DFT results

Compound, Space group, System, Functional, Remark, Result
baddeleyite-type HfO₂, -, "In_Hf, charge 0, spin 1/2, about C1 symmetry, nucleus: O with 2 Hf at 2.03 to 2.08 Å and 1 In at 2.09 Å, 2.72 Å from the atom with the most spin", r2SCAN on HSE06 geometries, "a lower, rearranged state exists", quadrupolar coupling constant χ of oxygen-17 -2.36 MHz; integrated spin magnetization in the atom's Voronoi volume 0.032 electrons
ZnO, -, "nearest-neighbor V_Zn–Si_Zn pair, charge +2, spin 1, about Cs symmetry, nucleus: O with 3 Zn at 2.00 to 2.01 Å, with the most spin, mean of 2 alike", r2SCAN on HSE06 geometries, -, quadrupolar coupling constant χ of oxygen-17 -7.23 MHz; integrated spin magnetization in the atom's Voronoi volume 0.586 electrons
alpha-quartz SiO₂, -, "nearest-neighbor Oᵢ–Oᵢ pair, charge 0, spin 1, about C1 symmetry, nucleus: O with 1 O at 1.20 Å, part of the defect, 1.2 Å from the atom with the most spin", r2SCAN on HSE06 geometries, -, quadrupolar coupling constant χ of oxygen-17 -9.02 MHz; integrated spin magnetization in the atom's Voronoi volume 0.921 electrons
rutile TiO₂, P4₂/mnm, "V_O, charge +1, spin 1/2, about Cs symmetry, nucleus: O with 3 Ti at 1.87 to 2.00 Å, 2.0 Å from the atom with the most spin", r2SCAN on HSE06 geometries, "the defect's images may have set the spin's place; its structure isn't quite that of the measured centre; the sign means little, as η is near 1", quadrupolar coupling constant χ of oxygen-17 -1.19 MHz
bixbyite In2O3, Ia-3, "Cu on In's site, charge 0, spin 1, on the In site with 6 O at a mean 2.18 Å, about S6 symmetry, nucleus: O with 4 In at 2.14 to 2.21 Å, 4.52 Å from the atom with the most spin, mean of 6 alike", r2SCAN on HSE06 geometries, -, quadrupolar coupling constant χ of oxygen-17 1.22 MHz; integrated spin magnetization in the atom's Voronoi volume 0.010 electrons
monoclinic ZrO₂, -, "Sb_Zr, charge 0, spin 1/2, about C1 symmetry, nucleus: O with 1 Sb at 2.01 Å and 2 Zr at 2.07 to 2.17 Å, 2.01 Å from the atom with the most spin", r2SCAN on HSE06 geometries, this charge is never the stable one, quadrupolar coupling constant χ of oxygen-17 -3.73 MHz; integrated spin magnetization in the atom's Voronoi volume 0.071 electrons
β-Ga₂O₃, C2/m, "nearest-neighbor N_O–N_O pair, charge -1, spin 1/2, on the O site with 3 Ga at a mean 1.87 Å and the O site with 3 Ga at a mean 1.87 Å, about C2h symmetry, nucleus: O with 3 Ga at 1.82 to 1.94 Å, 3.07 Å from the atom with the most spin, mean of 4 alike", r2SCAN on HSE06 geometries, this charge is never the stable one, quadrupolar coupling constant χ of oxygen-17 6.45 MHz; integrated spin magnetization in the atom's Voronoi volume -0.001 electrons
InGaZnO₄, P2/m, "nearest-neighbor V_Zn–N_O pair, Ga and Zn ordered in rows, charge -2, spin 1/2, on the O site with 2 Ga and 2 Zn at a mean 2.03 Å, about Cs symmetry, nucleus: O with 2 Ga at 1.81 to 1.97 Å and 1 Zn at 1.91 Å, 2.84 Å from the atom with the most spin, mean of 2 alike", r2SCAN on HSE06 geometries, -, quadrupolar coupling constant χ of oxygen-17 4.16 MHz; integrated spin magnetization in the atom's Voronoi volume 0.022 electrons
alpha-Al₂O₃, -, "Cu_Al, charge -1, spin 1/2, about C1 symmetry, nucleus: O with 4 Al at 1.84 to 2.01 Å, 4.18 Å from the atom with the most spin", r2SCAN on HSE06 geometries, -, quadrupolar coupling constant χ of oxygen-17 2.22 MHz; integrated spin magnetization in the atom's Voronoi volume 0.005 electrons
hexagonal La₂O₃, P3̄m1, "nearest-neighbor V_O–V_O pair, charge -3, spin 3/2, on the O site with 4 La at a mean 2.39 Å and the O site with 4 La at a mean 2.39 Å, about C2h symmetry, nucleus: O with 4 La at 2.34 to 2.44 Å, 4.65 Å from the atom with the most spin, mean of 4 alike", r2SCAN on HSE06 geometries, "the ground state is unsure; the sign means little, as η is near 1", quadrupolar coupling constant χ of oxygen-17 -0.52 MHz
tetragonal SrTiO₃, I4/mcm, "Al_Ti, charge 0, spin 1/2, about C1 symmetry, nucleus: O with 1 Al at 1.90 Å, 1 Ti at 1.96 Å and 4 Sr at 2.75 to 2.78 Å, 2.61 Å from the atom with the most spin", HSE06, "this charge is never the stable one; some of the distortion may be the host's own; the sign means little, as η is near 1", quadrupolar coupling constant χ of oxygen-17 2.09 MHz; asymmetry of the EFG tensor 0.98
ordered Hf₀.₅Zr₀.₅O₂, Pc, "Nᵢ, polar orthorhombic phase, Hf and Zr in alternate (001) planes, charge -2, spin 1/2, about C1 symmetry, nucleus: O with 1 N at 2.05 Å, 3 Zr at 2.12 to 2.75 Å and 1 Hf at 2.14 Å, part of the defect, 2.05 Å from the atom with the most spin", r2SCAN on HSE06 geometries, "this charge is never the stable one; the sign means little, as η is near 1", quadrupolar coupling constant χ of oxygen-17 -2.78 MHz